| Crystal | Space group | Functional | Remark | Mixing enthalpy with respect to Cm In6NP3As2 and Cm In6NSb3As2 [meV/atom] |
|---|---|---|---|---|
| As2In6NP2Sb | Cm, No. 8 | DFT-HSE06 | doubtful: it includes the strain energy of another functional's geometry | 20.21 |